Calculated properties

crystal	case	functional	remark	Mo 3d5/2 core-level binding energy relative to E_F (calibrated against one experimental peak) [eV]	Mo 3d5/2 core-level shift with respect to the substrate line [eV]
clean (110) surface of molybdenum	surface Mo atom (bonded to 10 Mo, and to C and Co of the adsorbate; level with the adsorbate-free surface's top heavy atom) beside the adsorbed product of the step CoCp(CO)2 → Co(C5H5)(CO)* + CO*, coverage = 0.89/nm2	PBEsol ΔSCF on r2SCAN+rVV10 geometries	its lab check passed, but had no case like this; the product may have lower forms	227.83	-0.07